- Ta6WMo in I4/mmm, neutral Mo-on-W antisite, 32-atom cell: PBEsol DOS near EF (about ±0.4 eV) 1.073 states/eV per atom
- Mg7CuO8 (magnesium copper oxide) in P4/mmm, neutral Mg monovacancy (site 3 of 4), relative to the pure elements, supercell of 32 atoms: PET-OMat-S (machine-learned potential) formation energy E_f 6.50 eV